Simulation summary

Tl2ScAlF8 [I4/mmm, no. 139] by DFT-PBE (remark: doubtful) -> electron effective mass m* 0.53 mₑ
Al2SeS [P63mc, no. 186], sheet, 2 layers by PBE+D3 -> electron effective mass m* 0.51 mₑ